DFT results

- Tl₄Cd₃F₁₀ (space group I4/mmm): r²SCAN F 2p orbital occupancy per atom 5.7, occupied F 2p band center relative to the valence band maximum -2.23 eV
- Pd₅Al₂Si (space group Pbam): r²SCAN Drude plasma energy ħΩ_p 4.31 eV, rms electron group velocity at EF 5.36 ×10⁵ m/s, λ × ρ0 15.0 ×10⁻¹⁶ Ω m², ħω_p,min 3.74 eV, maximum plasma frequency 5.02 eV, figure of merit ρλ along the optimal transport axis 11.4 ×10⁻¹⁶ Ω m²
- V₄Au₂CN (space group P3̄m1): r²SCAN bare conduction-electron plasma energy Ep 3.57 eV, minimum unscreened ħω_p over polarizations 3.23 eV, lowest plasmon energy 12.08 eV, percentage of solar radiation absorbed by an opaque slab 39 %, visible light transmittance of a 10 nm film 15 %, width of the hyperbolic region 0.00 eV
- BaSr3Sn4O12 (space group Pm): r²SCAN shear modulus of elasticity 80.9 GPa, Young's modulus E 208 GPa, Poisson's ratio 0.28, crystallographic density Dx 6.57 g/cm3, bulk modulus 160 GPa, universal anisotropy index (5G_V/GR + KV/KR − 6) 0.13